{"formula": "K₂SrIn₇", "sg": "No. 63", "xc": "r²SCAN", "magnetic moment [μ_B/atom]": 0.00}
{"formula": "2H-GaP", "experiment": "GaP (F-43m): electron mass = 0.35 m_e (298 K)", "xc": "r2SCAN+rVV10", "electron effective mass m* [m₀]": 0.32}
{"formula": "KZnAsO₄", "sg": "No. 82", "xc": "HSE06", "calculated bandgap [eV]": 5.26}
{"formula": "Nb₃₂ON₄₀", "sg": "No. 8", "case": "spin-restricted", "xc": "r²SCAN", "formation energy [eV atom⁻¹]": -1.22}
{"formula": "V₃Te₄(20-1)", "sg": "No. 12", "xc": "r²SCAN", "surface formation energy [J/m²]": 0.26}
{"formula": "KMgSb", "sg": "No. 129", "xc": "r2SCAN+rVV10", "B_0 [GPa]": 27}
{"formula": "cubic perovskite SrSiO₃(211)", "xc": "r²SCAN", "surface formation energy [J/m²]": 0.52}
{"formula": "CdI2-type ZrTe₂", "experiment": "density = 6.38 g/cm³", "xc": "r2SCAN+D4", "ρ_calc [g cm⁻³]": 6.08, "E_hull (compound itself excluded from the hull) [meV atom⁻¹]": -78, "N(E_F) [per eV per atom]": 0.17}
{"formula": "Sr3CaO4", "sg": "Pm-3m", "xc": "HSE06", "calculated smallest direct band-gap energy E_g,dir [eV]": 4.86}
{"formula": "AlAsO₃", "sg": "No. 148", "xc": "r2SCAN+D4", "area-normalized exfoliation energy [meV/Å²]": 14.74}
{"formula": "Tl₂PbSb(110)", "sg": "No. 57", "xc": "r2SCAN+rVV10", "electron work function [eV]": 3.66}
{"formula": "NaReO₄", "sg": "No. 88", "xc": "HSE06", "calculated smallest direct band-gap energy E_g,dir [eV]": 5.05, "calculated E_gap with SO coupling [eV]": 5.00}
{"formula": "SnGe₃Te₄", "sg": "No. 160", "xc": "r2SCAN+rVV10", "ρ_calc [g cm⁻³]": 6.10, "E_hull (compound itself excluded from the hull) [meV atom⁻¹]": 38, "cohesive energy (E_coh) [eV atom⁻¹]": 3.29}
{"formula": "AlTi₂V₂N₃", "sg": "No. 194", "xc": "r²SCAN", "V/N [Å3/atom]": 10.8}
{"formula": "MgB2O4", "sg": "Pbcn", "xc": "r²SCAN", "B_0 [GPa]": 72}
{"formula": "Zr₄AlN₂(0001)", "sg": "No. 194", "case": "slab: large", "xc": "r²SCAN", "ΔE_O* (r2SCAN) [eV]": -3.642}
{"formula": "LiCrTiO4", "sg": "Imma", "xc": "HSE06", "calculated bandgap [eV]": 3.45}
{"formula": "YMgZn₁₇", "sg": "No. 160", "xc": "r2SCAN+rVV10", "B_0 [GPa]": 91}
{"formula": "Ca₂GaSn", "sg": "No. 38", "xc": "r²SCAN", "shear elastic modulus [GPa]": 32, "modulus of elasticity [GPa]": 76}
{"formula": "CuAlTeSe", "sg": "No. 9", "xc": "r2SCAN+rVV10", "ρ_calc [g cm⁻³]": 5.12, "E_hull (compound itself excluded from the hull) [meV atom⁻¹]": 15, "cohesive energy (E_coh) [eV atom⁻¹]": 3.81}
{"formula": "FeB-type YCu", "sg": "No. 62", "xc": "r2SCAN, from the Fermi surface", "directionally averaged Drude plasma energy [eV]": 3.03}
{"formula": "Ti₂SiC MAX phase", "case": "isolated Ta solute atom", "xc": "r²SCAN", "solution enthalpy ΔH_sol of tantalum [eV]": -1.16, "E_sol(Ta) at the solubility limit [eV]": 0.13, "relaxation volume of the Ta solute [Å3]": 1.5}
{"formula": "defect chalcopyrite CdGa₂Te₄", "xc": "derived from HSE06, and from the study of doping limits (r2SCAN+rVV10, against HSE06's band edges)", "separation of the n-type and p-type Fermi-level pinning energies [eV]": 1.06}
{"formula": "Ca2AgAu2", "sg": "Immm", "case": "(101) surface", "xc": "r²SCAN", "electron work function [eV]": 2.94}